First-principles data

Crystal  Space group  System  Theory  Remark  Result
dissociation of adsorbed CHCCHCHCCH into adsorbed CHCCHCHCC and H on Mo(111)  -  -  rev-vdW-DF2  not checked against measurements  energy change of the surface reaction, each species adsorbed on its own -0.26 eV
YRh2Si  P63/mmc  r2SCAN structure  r²SCAN  -  Sharvin conductance per unit area through the (0001) plane 0.477 ×10¹⁵ S/m²; Sharvin conductance per unit area through the (10$\bar{1}$0) plane 0.163 ×10¹⁵ S/m²; Sharvin conductance per unit area through the (11$\bar{2}$0) plane 0.164 ×10¹⁵ S/m²; Sharvin conductance per unit area through the (10$\bar{1}$1) plane 0.218 ×10¹⁵ S/m²
reaction Mo((CH3)3CN)2(N(CH3)2)2(g) + Si2H6(g) → MoSi2(s) + 2 CH3C(CH2)CH3(g) + 2 CH3NCH2(g) + 5 H2(g) + N2(g)  -  -  optB88-vdW//rev-vdW-DF2  this method missed its lab check, putting depositions too far uphill  reaction energy (electronic) 2.55 eV; reaction Gibbs energy at 200 °C with all gaseous species at partial pressures of 1 bar -3.40 eV; reaction Gibbs energy at 300 °C with all gaseous species at partial pressures of 1 bar -4.45 eV; reaction Gibbs energy at 400 °C with all gaseous species at partial pressures of 1 bar -5.52 eV
amorphous gallium zinc oxide with an atomic Ga:Zn ratio of 5:1  -  O atom (neighbours Ga at 1.90 Å (which has 5 O), Ga at 1.91 Å (4 O), Ga at 1.92 Å (4 O); 2.31 Å from the defect) at interstitial H (charge 0; as H on metal; nearest metals Ga at 2.0 Å, Ga at 2.4 Å, Ga at 2.9 Å, Ga at 3.0 Å and Ga at 3.0 Å)  LAK on r²SCAN geometries  a learned potential made the glass; this form is never the stable one in HSE06  N$_{s}$↑ − N$_{s}$↓ in the atom's PAW sphere 0.008 electrons; spin-up minus spin-down p occupancy of the atom's PAW sphere 0.071 electrons
amorphous SiO2 with 4.1 OH per nm²  -  C atom (in C8H20HfO4; bonded to 2 H, O and C; C-O 1.45 Å, C-C 1.51 Å) of reacted Hf(OEt)4 (split into C6H15HfO3 (on O) and C2H5O (on Si)), coverage 0.34 per nm²  PBEsol ΔSCF on r²SCAN+rVV10 geometries  its lab check passed, but had no case like this; one small patch, and a learned potential made the glass; the surface is metastable, as it has a lower form; other products may be lower  BE(C 1s) relative to E$_{vac}$ of the surface prior to adsorption (single-line experimental calibration) 292.11 eV
fifth transition state in the aqueous cleavage of the Ge-O bond of Ge(OH)F2-OGe(OH)3 (a cluster model of GeO2) by H3PO4  -  3 further explicit waters, etchant at 1 mol/L, associative path; at this point: Ge-O breaks  ωB97M-V/SMD//B3LYP-D4  -  Wiberg bond index of the Ge–O bond to the leaving group 0.07; IAO net charge q(Ge) of the central atom 1.81 e; leaving-oxygen IAO charge -0.84 e
pristine Cu(111)  -  reaction C6H4N3* + H2O → benzotriazole + OH* at a full inhibitor layer of benzotriazole (bound by benzotriazole → C6H4N3* + ½ H2; 4.7 per nm²), 1.48 nm² surface unit cell, gas-phase pressure of 10 Pa  transition-state theory on optB88-vdW//r²SCAN+rVV10  r2SCAN+rVV10 missed its lab check on layers' densities and losses; includes a rearrangement of the surface; other bonds change too  log10 of net reaction events per site per second at 150 °C, disregarding competing reactions -5.0; log10 of net reaction events per site per second at 250 °C, disregarding competing reactions -2.7; log10 of net reaction events per site per second at 350 °C, disregarding competing reactions -1.3; log10 of net reaction events per site per second at 450 °C, disregarding competing reactions -0.2
cyclo[C(C(C)2)CCC(CH3)(O)CHCH] adsorbed on Ru(10-11)  -  -  RPBE//rev-vdW-DF2  the same calculation in rev-vdW-DF2 missed its lab check  formation energy w.r.t. CH$_{4}$(g) + H$_{2}$O(g) + H$_{2}$(g) 14.27 eV
the aqueous cleavage of the Ga-N bond of Ga(OH)2(H2O)-NH2 (a cluster model of GaN) by OH⁻  -  3 further explicit waters, etchant at 1 mol/L, hydrolysis  PBE0-D3(BJ)/SMD//B3LYP-D4  this method missed its lab check; the metal has fewer neighbors than in many solids, so may react far more easily than its film; the metal may hold too few waters; ωB97M-V's barriers on metals are below measured ones  free energy of activation ΔG$_{act}$ (25 °C, max. rise from reactants or any prior minimum) 5.8 kJ mol⁻¹; decadic logarithm of the Eyring–Polanyi rate per bond in s⁻¹ at 25 °C with etchant at 1 mol dm⁻³ 11.8
amorphous ZrO2  -  one N2 molecule  transition-state theory on rev-vdW-DF2 on r²SCAN+rVV10 geometries  not checked against measurements; a learned potential made the glass; for the intact gas, which may also react with the glass; uncertain by an order of magnitude or more; a real film may be far more permeable; in some cells one of the path's saddles is unconfirmed, so the barrier may be too low, or a lower path may be missing  median log10 gas permeability over 5 cells (mol·m⁻¹·s⁻¹·Pa⁻¹, dilute limit, 25 °C) -97.0; median log10 gas permeability over 5 cells (mol·m⁻¹·s⁻¹·Pa⁻¹, dilute limit, 200 °C) -67.0; median log10 gas permeability over 5 cells (mol·m⁻¹·s⁻¹·Pa⁻¹, dilute limit, 400 °C) -51.8
clean (100) facet of TiN  -  ordered monolayer of the phosphonic acid C12H11O3P (R-PO(OH)2 → RPO3H* + ½ H2, R = biphenyl-4-yl), 3.74 molecules/nm², 1 per cell  BEEF-vdW on rev-vdW-DF2 geometries  not checked against measurements  monolayer formation energy per molecule from the uncoated substrate and the vapor (negative values favorable) -3.18 eV; Φ$_{bare}$ 3.15 eV
amorphous indium gallium oxide with an atomic In:Ga ratio of 1:1  -  O atom (bonded to 3 In and 1 Ga; 3.12 Å from the defect) at interstitial H (charge +1; as a hydroxyl; nearest metals In at 2.6 Å, In at 2.7 Å, In at 2.7 Å, In at 3.0 Å and Ga at 3.0 Å)  r²SCAN  not checked against measurements; a learned potential made the glass; includes a lasting rearrangement of the glass; without the cell's charged background, about 0.2 eV higher per unit of positive charge; with the core hole its sign may differ  initial-state O 1s core-level shift (CLS) from the mean O binding energy in the defect-free film 0.03 eV; initial-state O 1s core-level shift (CLS) from the same atom's binding energy in the pristine structure -0.02 eV
clean (100) surface of silicon with p(2×2) ordering of buckled dimers  -  C atom (bonded to 3 H and N; one of 10 alike) of intact adsorbed Ta(NMe2)5, 0.85 nm⁻² coverage  HSE06 ΔSCF on r²SCAN+rVV10 geometries  its lab check passed, but had no case like this; partly dissociated, with a bond stretched by over 18%; at best metastable, as a reacted form is lower  BE(C 1s) relative to E$_{vac}$ of the surface prior to adsorption (single-line experimental calibration) 291.90 eV
Bi-doped 3C-SiC (F-43m) with 3.7% of the C sites substituted (1.8×10²¹ cm⁻³)  -  non-SOC calculation, ordered array of neutral impurities, host at its undoped r2SCAN lattice constants  r²SCAN  not checked against measurements; the valence band edge is ill-defined  computed mean energy of the Bi p level in the gap (above the valence band edge) 0.57 eV; computed bottom of the Bi p level in the gap (above the valence band edge) 0.10 eV; computed top of the Bi p level in the gap (above the valence band edge) 1.00 eV; occupation of the in-gap Bi p state 100 %; share on Bi of the Bi p level in the gap 30 %
gas-phase reaction Si(OCH3)3(CH2CH2CH3) + Si(O)(OSiH3)2 → Si(OCH3)(OSiH3)2(OSi(OCH3)2(CH2CH2CH3))  -  second reactant: a molecular model of a silanone, which is an Si=O; surface modeled: silica  ωB97X-D3(BJ)  -  r(Si–O) of the reacting bond in the first reactant 1.64 angstrom; MBO of the reacting Si–O bond in reactant 1 1.21; atomic charge of Si in the first reactant from Hirshfeld population analysis 0.51 e
(Ca, Ta) co-doped monoclinic ZrO$_{2}$ (P21/c) with 3.12% Ca and 6.25% Ta on the cation sites  -  stress-free, Zr$_{29}$Ta$_{2}$CaO$_{64}$ SQS supercell, one configuration  r²SCAN  not checked against measurements  energy referenced to the polar Pca21 structure -47.5 meV per formula unit
Pca2₁ ZrO$_{2}$ with 6.25% Cd on cation sites, compensated by vacancies on 3.12% of O sites  -  stress-free, Zr$_{30}$Cd$_{2}$O$_{62}$ SQS supercell, one configuration  LDA  -  mean static dielectric constant at fixed strain 24.4; clamped static relative permittivity along a (long axis) 21.3; κ along b (static, fixed strain) 25.3; static dielectric constant parallel to the polarization axis c at constant strain 26.5
a-TiO$_{2}$  -  one H2O molecule, diffusion bottleneck of a single cell, in an Ti5O5 ring, centered 1.4 Å from the closest atom of the guest-free glass, closest contact d(H–O) = 1.41 Å  transition-state theory on r²SCAN+rVV10  not checked against measurements; a learned potential made the glass; bonds of the glass change; for the intact gas, which may also react with the glass; uncertain by an order of magnitude or more; a real film may be far more permeable  log₁₀[P/(mol m⁻¹ s⁻¹ Pa⁻¹)] (that cell, dilute gas, 200 °C) -25.2; log₁₀[P/(mol m⁻¹ s⁻¹ Pa⁻¹)] (that cell, dilute gas, 400 °C) -22.5
hydrogenated amorphous silicon carbonitride (SiCN:H) with 39% H (modelled as Si36N22C28H54)  -  reaction Si-N + HCl → Si-Cl + H-N of one molecule with one Si-N bond, at one 1.77 Å bond picked as typical, with the attacked Si bonded to 3 N and 1 C, and the leaving N to 3 Si at angles of 118° and 122° to the bond, at the transition state  r²SCAN+rVV10  the glass is a bond-switching model; the highest of 2 saddles  interatomic distance from the attacked Si center to the leaving-group N 2.19 angstrom; distance between the attacked Si and the Cl of the molecule 2.52 angstrom; Cl–H distance (Cl from the molecule, H the transferred atom) 3.29 angstrom; d(N_leaving–H_transferred) 1.03 angstrom
P21/c monoclinic Hf$_{0.5}$Zr$_{0.5}$O$_{2}$ with 6.25% Al and 6.25% Sc cation-site substitution and 3.12% compensating O-site vacancies  -  stress-free, Hf$_{14}$Zr$_{14}$Al$_{2}$Sc$_{2}$O$_{62}$ SQS supercell, one configuration  LDA  -  mean static dielectric constant at fixed strain 18.1; lowest principal static dielectric constant at constant strain 15.3; intermediate principal static dielectric constant (strain-clamped) 18.5; highest principal component of the static clamped-strain permittivity 20.5
gas-phase silylation Co(tmeda)Cl2 + SiH4 → Co(tmeda)(SiH3)Cl + HCl  -  tmeda: tetramethylethylenediamine  ωB97M-V//ωB97X-D3(BJ)  not checked against measurements  ΔH$_{rxn}$ at 298 K 150.4 kJ mol⁻¹; Gibbs free energy of reaction at 100 °C and 1 bar 145.5 kJ mol⁻¹; Gibbs free energy of reaction at 200 °C and 1 bar 144.1 kJ mol⁻¹; Gibbs free energy of reaction at 300 °C and 1 bar 142.6 kJ mol⁻¹; Gibbs free energy of reaction at 400 °C and 1 bar 141.0 kJ mol⁻¹
dissociation of Al(CH$_{3}$CH(CH$_{2}$)CH$_{3}$)I2* into AlI$_{2}$* and CH$_{3}$CH(CH$_{2}$)CH$_{3}$* on Al-terminated Al$_{3}$Ti(110)  -  -  r²SCAN+rVV10//rev-vdW-DF2  this method puts whole depositions too far uphill; an adsorbate has partly split  energy change of the surface reaction, each species adsorbed on its own 0.26 eV
MgO  Fm-3m  B on Mg's site next to F on O's site, in its lowest form at each charge  HSE06  not checked against measurements  ΔV$_{rel}$ (q = +1, E$_{F}$ = E$_{V}$) 3.1 Å³; charge-state +1 relaxation volume, Fermi level pinned to the conduction band edge 13.4 Å³
the gas-phase reaction TaF5(py) → TaF5 + pyridine  -  py: pyridine  a collision-limit estimate on PBE0-D3(BJ)  not checked against measurements  log10(k∞,max/s⁻¹) at 200 °C 3.9; log10(k∞,max/s⁻¹) at 300 °C 6.4; log10(k∞,max/s⁻¹) at 400 °C 8.2